Simulation summary

Crystal	Space group	Case	lab value	Method	Remark	Computed bandgap energy [eV]
Ba2O6SnTi	P4/mmm	-	-	WC	-	2.34
C22H12S4	P-1	-	-	HSE06+D3(BJ)	doubtful: the cell isn't fully relaxed	2.26
Nb2PbS6	P-31m	on the lattice of PbRu2S6	-	r2SCAN-L	-	0.00
In2O4SiZn	C2/m	+4.5% biaxial strain in the (001) plane	-	SCAN+rVV10	-	0.00
S5SeSn3	R3	-	-	r2SCAN+rVV10	-	1.54
Ga2Lu	P6/mmm	-	-	HSE06 hybrid DFT	-	0.00
ordered In0.5Ga0.5As	R-3m	+0.75% biaxial strain in the (11-20) plane	unstrained In0.5Ga0.5As (alloy, F-43m): band gap 0.81 eV	HSE06 hybrid DFT	-	0.00
CuGe2P3	Imm2	-	CuGe2P3 (phase not stated): band gap 0.9 eV (298 K)	MS2	-	0.00
KNaSe	P4/nmm	-	-	HSE06 hybrid DFT	-	3.01
CaMn2P2	I4/mmm	+0.5% biaxial strain in the (001) plane	-	PBEsol+DMFT	-	0.00
C4Cr4NW	R-3m	-	-	HSE06 hybrid DFT	-	0.00
NbSe2Te4W2	P3m1	-	-	HSE06 hybrid DFT	-	0.00
CaCuGa6	P4/mmm	at 5 GPa	-	BEEF-vdW	-	0.00
Al2As2GaInP2	Cm	-	-	B3LYP	-	2.04
Mg2PbZnTe4	Cm	-	-	DSH	-	1.85
C22H24S2	P-1	at 3 GPa	-	M08-SO	-	5.45